V_O + H near the interface of o-Hf0.5Zr0.5O2(100) on amorphous Al2O3, 0.0 Å into the amorphous Al2O3 from interface 1; DFT-r2SCAN (remark: one site in one model; the same calculation in HSE06 missed its lab check); ε(+1/-1) − E_VBM (orthorhombic Hf0.5Zr0.5O2) 4.30 eV